Computed values

LAK ΔSCF on r2SCAN geometries gives an O atom (neighbours Ga at 1.82 Å (which has 4 O), In at 2.13 Å (6 O), In at 2.19 Å (6 O); 3.36 Å from the defect) at an O vacancy (charge +2; the missing O was bonded to 1 In and 2 Ga; nearest metals In at 2.3 Å, Ga at 2.3 Å, Ga at 2.4 Å, In at 2.9 Å and In at 3.4 Å) in amorphous InGaZnO_x (In/Ga/Zn molar ratio 3/2/1) (remark: not checked against measurements; a learned potential made the glass; includes a lasting rearrangement of the glass; without the cell's charged background, about 0.2 eV higher per unit of positive charge) a core-level O 1s binding-energy shift (relative to its element's mean in the defect-free film) of -0.10 eV.

PBEsol ΔSCF on r2SCAN+rVV10 geometries gives a surface O atom (bonded to 3 La, and to Al of the adsorbate; 0.7 Å below the adsorbate-free surface's top heavy atom) beside the adsorbed product of the step O-H* + AlMe2(OiPr) → O-AlMe(OiPr)* + CH4 on hydroxylated hexagonal La2O3(0001), with 10.0 OH per nm² (coverage 0.83 per nm²) (remark: its lab check passed, but had no case like this; one of several forms of this termination; the surface is metastable, as it has a lower form; the substrate's O line converged slowly; the product may have lower forms; a little less sure, as it converged slowly) a core-level O 1s binding-energy shift (relative to the substrate's own line) of 0.64 eV.

PBEsol ΔSCF on r2SCAN+rVV10 geometries predicts that an O atom (in C9H21O3Ti; bonded to C and Ti; accepting an H bond from O; one of 2 alike) of the adsorbed product of the step O-H* + Ti(OiPr)4 → O-Ti(OiPr)3* + iPrOH on non-crystalline HfO2 carrying 6.7 OH per nm² of surface (surface coverage 0.84 nm⁻²) (remark: not checked against measurements; one small patch, and a learned potential made the glass; the product may have lower forms) has a core-level O 1s binding-energy shift (relative to O bonded to C and Ti in gaseous Ti(OiPr)4) of -0.97 eV.

r2SCAN ΔSCF predicts that an O atom (neighbours Ga at 1.88 Å (which has 4 O), In at 2.06 Å (5 O), In at 2.30 Å (6 O); 2.24 Å from the defect) at an O vacancy (charge +2; the missing O was bonded to 2 In and 1 Ga; nearest metals Ga at 2.0 Å, In at 2.2 Å, In at 2.5 Å, Ga at 3.3 Å and Zn at 3.6 Å) in amorphous InGaZnO_x (In/Ga/Zn molar ratio 2/1/2) (remark: not checked against measurements; a learned potential made the glass; includes a lasting rearrangement of the glass; without the cell's charged background, about 0.2 eV higher per unit of positive charge) has a core-level O 1s binding-energy shift (relative to its element's mean in the defect-free film) of 0.25 eV.

HSE06 ΔSCF predicts that an O atom (bonded to 2 Si at 1.75 Å and 1 Hf at 2.19 Å; 4.4 Å from the defect's centre; 0.3 Å into the amorphous SiO2 from the interface) at an O vacancy (charge +2; 1.9 Å into the amorphous SiO2 from the interface) in a stack of interface model of monoclinic HfO2(001) on a-SiO2 (remark: atoms' shifts narrowly missed their lab check; one small model of the interface; includes a wider rearrangement of the stack) has a core-level O 1s binding-energy shift (relative to the same atom without the defect) of 2.16 eV.